DFT results

We ran r²SCAN + spin-orbit coupling on NaH<sub>2</sub>AsO<sub>4</sub>·H<sub>2</sub>O (space group P2<sub>1</sub>/m) and found that its valence spin splitting is 0.00 meV, its valence spin splitting coefficient α is 0.00 eV Å, its conduction spin splitting is 0.00 meV and its conduction spin splitting coefficient α is 0.00 eV Å. We ran r²SCAN + spin-orbit coupling on KP (space group P2<sub>1</sub>2<sub>1</sub>2<sub>1</sub>) and found that its valence spin splitting is 0.00 meV and its conduction spin splitting is 0.00 meV. When Ba2PtF6 (space group Cmce) is calculated with r²SCAN + spin-orbit coupling, the valence spin splitting is 0.00 meV, the valence spin splitting coefficient α is 0.00 eV Å, the conduction spin splitting is 0.00 meV and the conduction spin splitting coefficient α is 0.00 eV Å. We ran r²SCAN + spin-orbit coupling on LiLa<sub>2</sub>AgO<sub>2</sub>Se<sub>2</sub> (space group P-4m2) and found that its valence spin splitting is 0.00 meV, its valence spin splitting coefficient α is 0.07 eV Å, its conduction spin splitting is 0.00 meV and its conduction spin splitting coefficient α is 0.07 eV Å.